| crystal | symmetry | functional | remark | result |
|---|---|---|---|---|
| ZrTeSe | P3m1 | Boltzmann equation in r2SCAN+rVV10 | relaxed again to a c axis 7% shorter than its try's | relative coherence contribution to the lattice thermal conductivity at 300 K (BTE, r2SCAN) 0.69 %; average phonon linewidth-to-frequency ratio at 300 K from the Boltzmann transport equation with r2SCAN 1.46 % |
| CsInS2 | C2/c | hybrid DFT (HSE06) | - | calculated min. direct gap 3.28 eV |
| CuGa2AsS2 | I-4m2 | r2SCAN+rVV10 | - | modulus of elasticity in shear 41 GPa; E 105 GPa |
| Ga2GeS | I-42d | phonons at Γ and the response to a field (r2SCAN+rVV10) | - | static permittivity entered in the AMSET transport calculation 15.0; effective phonon energy for polar optical scattering 37 meV |